Simulation summary

Crystal & Space group & Method & ΔH$_f$ [eV per atom] \\
\hline
Ta$_6$CoGe$_2$ & I4/mcm, No. 140 & DFT-PBE & -0.35 \\
La2CeAu3Te3 & P-62m & DFT-PBE & -1.10 \\
Mg$_3$NiS$_4$ & R$\bar{3}$m, No. 166 & DFT-r2SCAN & -1.33 \\
Mn3RhGe4 & R3 & DFT-r2SCAN & -0.18 \\
Cs$_2$RbLuF$_6$ & R$\bar{3}$, No. 148 & DFT-HSE06 & -3.43 \\
ordered Mg$_{0.5}$Cd$_{0.5}$As$_2$ & F222, No. 22 & DFT-r2SCAN & -0.28 \\
KCo$_2$S$_2$ & I4/mmm, No. 139 & DFT-PBE & -0.63 \\
MnFeCu & P4/nmm, No. 129 & DFT-r2SCAN & 0.04 \\